First-principles data

Compound & Space group & System & Method & Surface energy σ [J/m^2] \\
\hline
orthorhombic calcium dioxide (CaO2) & #33 & (1 0 0)-oriented surface, slab thickness = 14.0 Å & hybrid DFT (HSE06) & 1.21 \\
(1 0 0) tetragonal KLiS surface & #129 & slab thickness = 17.1 Å & PET-OMAD-S (machine-learned potential) & 0.47 \\